At the hybrid DFT (HSE06) level, the (100) face of Nb2WMo6 (C2/m, No. 12) (film thickness 6.1 Å) shows a density of states within about 0.2 eV of the Fermi energy of 0.638 states/eV per atom.
At the rVV10 level, S (P3221, No. 154) (remark: doubtful: it relaxed to a cell whose proportions differ from the given one's by over 8%) shows a Voigt–Reuss–Hill shear modulus of 9.95 GPa, a Young's modulus (Voigt–Reuss–Hill average) of 25.57 GPa, a Voigt-Reuss-Hill Poisson ratio ν_VRH of 0.285, a polycrystalline longitudinal elastic wave velocity vl of 3.878 km s⁻¹, a S-wave velocity of the polycrystalline material of 2.127 km s⁻¹ and a Debye characteristic temperature from elastic data of 244.0 K. Experiment gives S (Fddd) a Young's modulus of 19.5 GPa. Experiment gives S (amorphous, glassy) a shear modulus of 2.1 GPa (273 K) and a Poisson's ratio of 0.379 (273 K). Experiment gives S (α, orthorhombic, Fddd) a Debye temperature of 250 K (40 K).
According to DFT (r2SCAN), the (100) face of LaCoSb2 (P4/nmm, No. 129) (film thickness 6.5 Å) has a largest on-site spin moment of 1.939 Bohr magnetons.
At the PET-OMat-S (machine-learned potential) level, the (100) face of CaRu2As2 (I4/mmm, No. 139) (film thickness 6.2 Å) shows a surface energy γ of 1.37 J/m^2.